In₂TeSe (#166), point defect P_Se, 1 in 7; r2SCAN; energy of substitution 0.65 eV
Sn₂Ge₅Si₉ (#1); r2SCAN; unit-cell edge length a 3.993 Å; cell length b 8.935 Å; unit cell dimension c 10.56 Å
ZnCdSSe (#31), (110) slab, 14.0 Å film; PBEsol+D3(BJ); conduction band minimum below the vacuum level 4.42 eV
SnAuCu (#139), (100) slab, 4.1 Å film; r²SCAN+SOC; surface energy γ 0.91 J/m^2
Ba₅Se₄Te (#71), (100) slab, 9.4 Å film; r2SCAN; conduction band minimum below the vacuum level 1.93 eV
CuCs₃FrBr₃ (#38); PBEsol; incompressibility 11 GPa
HfZn8 (I4/mmm); HSE06 (remark: doubtful: it includes the strain energy of another functional's geometry); enthalpy of formation -0.05 eV atom⁻¹
VZrO₄ (#12); PBEsol+SOC; maximum local spin moment 0.954 μB; largest single-atom μ_orb (magnitude) 0.021 μB
NiInO₃ (#62), (100) slab, 10.6 Å film; HSE06; valence band maximum below the vacuum level 6.40 eV
Ga₄Ba (#139), (100) slab, 13.6 Å film; HSEsol (remark: doubtful); DOS near EF (about ±0.2 eV) 0.371 states/eV per atom
SnIn₉Mg₂ (#123), neutral point defect Va_In (site 4 of 4), 24-atom cell, from the pure elements; HSE06 (remark: doubtful: it includes the strain energy of another functional's geometry); formation energy 0.42 eV
Ta2Ti3WRu6 (Immm); PET-OMat-S (machine-learned potential); transverse sound velocity vt of the polycrystalline aggregate 2.663 km s⁻¹; Debye temperature from elastic wave velocities 359.1 K
Al₂Mo (#63), (001) slab, 11.0 Å film; LDA (remark: doubtful: it includes the strain energy of another functional's geometry); surface energy γ 2.48 J/m^2
Cd₃LiRbO₄ (#8), (010) slab, 3.7 Å film; HSE06; conduction band minimum below the vacuum level 1.62 eV
Mn₃Sb, (111) film, about 9 Å thick, with Fe for the outermost Mn; PBEsol+DMFT; computed Eg 0.00 eV
ZnYMgCa (#99); HSE06; computed Eg 0.00 eV